First-principles data

AlH₃I(ads) → AlH₂I(ads) + H(ads) on the Cu(111) surface | harmonic transition-state theory on r2SCAN+rVV10//rev-vdW-DF2 (remark: the same calculation in rev-vdW-DF2 missed its lab check on barriers; a bond is so stretched that an adsorbate may be little more than its pieces; the path may not begin at the reactant's pose; the saddle is mainly another motion than the bond's breaking) | log10(kf/s⁻¹) at 200 °C 12.1 | log10(kf/s⁻¹) at 300 °C 12.2 | log10(kf/s⁻¹) at 400 °C 12.2
breakdown of CHC already adsorbed on Si-terminated Mo₅Si₃(110) into CH* and adsorbed C | harmonic transition-state theory on rev-vdW-DF2 (remark: this method missed its lab check on barriers; the barrier may be far too high, as the path may not begin at the reactant's lowest pose) | log10(kf/s⁻¹) at 200 °C -5.2 | log10(kf/s⁻¹) at 300 °C -2.1 | log10(kf/s⁻¹) at 400 °C 0.1 | log10 of the reverse rate constant in s⁻¹ at 300 °C, per site at unit coverages 0.8
elementary step MoF₅* + Zn* → MoF₄* + ZnF* on Mo(110) | harmonic transition-state theory on RPBE//rev-vdW-DF2 (remark: only an estimate, as no saddle converged) | log10 of the forward rate constant in site⁻¹ s⁻¹ at 200 °C and unit coverages 5.1 | log10 of the forward rate constant in site⁻¹ s⁻¹ at 300 °C and unit coverages 6.4 | log10 of the forward rate constant in site⁻¹ s⁻¹ at 400 °C and unit coverages 7.3 | log10 of the reverse rate constant in s⁻¹ at 300 °C, per site at unit coverages 4.3
decomposition of adsorbed CCC(CH₂)CO to adsorbed CH₂CCC and adsorbed CO on the Ru(10-15) surface | harmonic transition-state theory on rev-vdW-DF2 (remark: this method missed its lab check on barriers) | log10(kf/s⁻¹) at 200 °C 4.3 | log10(kf/s⁻¹) at 300 °C 6.0 | log10(kf/s⁻¹) at 400 °C 7.2 | log10 of the reverse rate constant in s⁻¹ at 300 °C, per site at unit coverages 1.4
c-C5H5(a) → c-[CCHCHCHCH](a) + H(a) on Ir(111) | harmonic transition-state theory on optB88-vdW//rev-vdW-DF2 (remark: the same calculation in rev-vdW-DF2 missed its lab check on barriers) | log10(kf/s⁻¹) at 200 °C 2.1 | log10(kf/s⁻¹) at 300 °C 4.1 | log10(kf/s⁻¹) at 400 °C 5.6 | log10 of the reverse rate constant in s⁻¹ at 300 °C, per site at unit coverages 8.6
reaction Ti(N(CH3)2)2(NH2)Cl* → Ti(N(CH3)2)2Cl* + NH2* on N/Ti-terminated TiN(100) | harmonic transition-state theory on optB88-vdW//rev-vdW-DF2 (remark: the same calculation in rev-vdW-DF2 missed its lab check on barriers) | log10(kf/s⁻¹) at 200 °C -2.3 | log10(kf/s⁻¹) at 300 °C 0.5 | log10(kf/s⁻¹) at 400 °C 2.5 | log10 of the reverse rate constant in s⁻¹ at 300 °C, per site at unit coverages 10.3
C₂H₄* dissociation to CH₂CH* + H* on the CoSi₂(110) surface exposing both Co and Si | harmonic transition-state theory on rev-vdW-DF2 (remark: this method missed its lab check on barriers) | log10(kf/s⁻¹) at 200 °C 2.6 | log10(kf/s⁻¹) at 300 °C 4.4 | log10(kf/s⁻¹) at 400 °C 5.7 | log10 of the reverse rate constant in s⁻¹ at 300 °C, per site at unit coverages 6.1 | base-10 logarithm of the reactive sticking coefficient at 300 °C -0.8
RhI₃* -> RhI₂* + I* on RhSi(011) with the MnP structure, Si-terminated, in the b < a < c setting | harmonic transition-state theory on optB88-vdW//rev-vdW-DF2 (remark: the same calculation in rev-vdW-DF2 missed its lab check on barriers) | log10(kf/s⁻¹) at 200 °C 11.2 | log10(kf/s⁻¹) at 300 °C 11.4 | log10(kf/s⁻¹) at 400 °C 11.6 | log10 of the reverse rate constant in s⁻¹ at 300 °C, per site at unit coverages 7.4 | base-10 logarithm of the reactive sticking coefficient at 300 °C 0.0
the reaction MoO2(NH2)* → MoO(NH)(OH)* on Mo/N-terminated β-Mo2N(001) | harmonic transition-state theory on rev-vdW-DF2 (remark: this method missed its lab check on barriers) | log10(kf/s⁻¹) at 200 °C -1.9 | log10(kf/s⁻¹) at 300 °C 0.7 | log10(kf/s⁻¹) at 400 °C 2.5 | log10(k_rev/s⁻¹) at 300 °C 6.1
reaction Al(CH3CH(CH2)CH3)(EtCp)* → Al(EtCp)* + CH3CH(CH2)CH3* on Al/Ir-terminated IrAl(110) | harmonic transition-state theory on RPBE//rev-vdW-DF2 (remark: a much lower path may exist) | log10(kf/s⁻¹) at 200 °C -0.9 | log10(kf/s⁻¹) at 300 °C 1.7 | log10(kf/s⁻¹) at 400 °C 3.6 | log10 of the reverse rate constant in s⁻¹ at 300 °C, per site at unit coverages -2.9
reaction HCHO* → CH₂* + O* on Ru/Si-terminated CsCl-type RuSi(110) | harmonic transition-state theory on rev-vdW-DF2 (remark: this method missed its lab check on barriers) | log10(kf/s⁻¹) at 200 °C 3.9 | log10(kf/s⁻¹) at 300 °C 5.4 | log10(kf/s⁻¹) at 400 °C 6.6 | log10 of the reverse rate constant in s⁻¹ at 300 °C, per site at unit coverages 2.1 | base-10 logarithm of the reactive sticking coefficient at 300 °C -4.0
the reaction SiCl2* → SiCl* + Cl* on Ni/Si-terminated NiSi(111) precovered with 13.0 Si per nm², 1.16 nm² cell | harmonic transition-state theory on r2SCAN+rVV10//rev-vdW-DF2 (remark: the same calculation in rev-vdW-DF2 missed its lab check on clean surfaces' barriers) | log10(kf/s⁻¹) at 200 °C 5.7 | log10(kf/s⁻¹) at 300 °C 7.0 | log10(kf/s⁻¹) at 400 °C 7.9 | log10 of the reverse rate constant in s⁻¹ at 300 °C, per site at unit coverages 4.8 | base-10 logarithm of the reactive sticking coefficient at 300 °C 0.0
*AlH → *Al + *H on the mixed Al/Rh-terminated RhAl(110) surface | harmonic transition-state theory on r2SCAN+rVV10//rev-vdW-DF2 (remark: the same calculation in rev-vdW-DF2 missed its lab check on barriers) | log10(kf/s⁻¹) at 200 °C 9.5 | log10(kf/s⁻¹) at 300 °C 10.2 | log10(kf/s⁻¹) at 400 °C 10.6 | log10 of the reverse rate constant in s⁻¹ at 300 °C, per site at unit coverages 9.9
surface reaction HN(CH₃)₂(a) → N(CH₃)₂(a) + H(a) on the N termination of ε-TaN(10-11) | harmonic transition-state theory on rev-vdW-DF2 (remark: this method missed its lab check on barriers) | log10(kf/s⁻¹) at 200 °C 6.1 | log10(kf/s⁻¹) at 300 °C 7.3 | log10(kf/s⁻¹) at 400 °C 8.2 | log10 of the reverse rate constant in s⁻¹ at 300 °C, per site at unit coverages -1.4 | base-10 logarithm of the reactive sticking coefficient at 300 °C 0.0
SiF₃I* dissociation to SiF₂I* + F* on the CoSi(100) surface exposing both Co and Si | harmonic transition-state theory on rev-vdW-DF2 (remark: this method missed its lab check on barriers; the path may rise further; only an estimate, as no saddle converged) | log10(kf/s⁻¹) at 200 °C 4.9 | log10(kf/s⁻¹) at 300 °C 6.2 | log10(kf/s⁻¹) at 400 °C 7.1 | log10 of the reverse rate constant in s⁻¹ at 300 °C, per site at unit coverages -2.2 | base-10 logarithm of the reactive sticking coefficient at 300 °C -4.0
splitting of chemisorbed SiF₃N(CH₃)₂ into adsorbed SiF₂N(CH₃)₂ and a fluorine adatom on Si-terminated TaSi₂(10-12) | harmonic transition-state theory on r2SCAN+rVV10//rev-vdW-DF2 (remark: the same calculation in rev-vdW-DF2 missed its lab check on barriers; DFT didn't follow the whole path) | log10(kf/s⁻¹) at 200 °C 5.7 | log10(kf/s⁻¹) at 300 °C 6.7 | log10(kf/s⁻¹) at 400 °C 7.4 | log10 of the reverse rate constant in s⁻¹ at 300 °C, per site at unit coverages 0.7 | base-10 logarithm of the reactive sticking coefficient at 300 °C -5.6